Simulation summary

weberite-type Ho3TaO7
functional: r2SCAN meta-GGA
average electron effective mass: 1.60 m0

cubic Sr2MnTiO6 [Fm-3m]
functional: r2SCAN+U
average electron effective mass: 0.50 m0